First-principles data

Formula & Symmetry & Case & Theory & Substitution energy [eV] \\
\hline
NbS & P-3m1 & Zr substituting for Nb, 1 in 18 & SevenNet-l3i5 (machine-learned potential) & -1.2 \\